Calculated properties

Within LAK on r²SCAN geometries, a Zn atom (bonded to 4 O; 2.56 Å from the defect) at interstitial H (charge +1; as a hydroxyl; nearest metals Zn at 2.4 Å, Zn at 2.6 Å, In at 2.6 Å, In at 2.8 Å and In at 3.0 Å) in amorphous InZnO_x (In/Zn = 1/1) (remark: such values missed their lab check; a learned potential made the glass; the sign means little, as η is near 1) is found to have a ⁶⁷Zn quadrupole coupling constant (C_Q) of -29.2 MHz.

Within LAK on r²SCAN geometries, a Zn atom (with a share of the trapped electrons; neighbours O at 1.92 and 1.95 Å; nearest metal In at 2.53 Å; 2.09 Å from the defect) at an O vacancy (charge 0; the missing O was bonded to 2 In and 1 Zn; nearest metals In at 1.8 Å, Zn at 2.1 Å, In at 2.5 Å, Ga at 3.1 Å and Ga at 3.6 Å) in amorphous InGaZnO4 of low density (5.24 g/cm³) (remark: such values missed their lab check; a learned potential made the glass) is found to have a ⁶⁷Zn quadrupole coupling constant (C_Q) of 47.7 MHz and an electric field gradient asymmetry parameter of 0.23.